Calculated properties

HSE06 at r2SCAN's lattice gives the C$_{\mathrm{Si}}$-Va$_{\mathrm{N}}$ complex in β-Si$_{3}$N$_{4}$ (P6$_{3}$/m) (Cs-symmetric defect, net charge +1) an average C–N bond length over 3 bonds to the defect C of 1.389 Å. ωB97M-V//r2SCAN+rVV10 predicts that the reaction Al(OCH3)3* → Al vacancy + Al(OCH3)3(g) at a top Al atom (originally bonded to 2 O and 2 F) on a-Al$_{2}$O$_{3}$ with 7.2 F/nm² (1.11 nm^2 surface supercell) (remark: not checked against measurements; a state may be metastable; one patch of a glass that a learned potential made; the surface is metastable, as it has a lower form) has an E$_{des}$(etch product) of 3.28 eV. rev-vdW-DF2 predicts that BCl3 adsorbed on bare θ-TaN(0001), ending in Ta (coverage 1.12 per nm², intact) (remark: the same calculation in r2SCAN+rVV10 missed its lab check; the surface is metastable, as it has a lower form; at best metastable, as a reacted form is lower in r2SCAN+rVV10) has an E$_{ads}$ (negative for stable adsorption) of -2.50 eV. HSE06 predicts that a near-interface Si dangling bond backed by three Si, HfSiO$_{4}$ on Si(001) (0.6 Å into the Si from interface 1, the upper (001) face of Si against HfSiO4, total charge 0, reaction: Si• + HF → Si-F + H) (remark: one path at one site in one model; the released atom ends up bonded, not free; not checked against measurements) has an energy of the initial state with respect to the neutral dangling bond plus free HF of -0.30 eV, a final-state energy on the reaction path, measured from the unreacted neutral dangling bond and isolated HF of 0.51 eV and an E(separated products) − E(separated reactants) of 0.48 eV.